Task: estimate the PBEsol (partly with r2SCAN force constants) + T-matrix result for a Ru-for-Si substitution in 4H-carborundum in P63mc (4H polytype, Si(h) site, q = 0) (remark: not checked against measurements; from a small supercell, whose images affect the defect strongly).
Answer: lowest resonant phonon-scattering frequency (sharp or broad, from the scattering phase shifts) 4.1 THz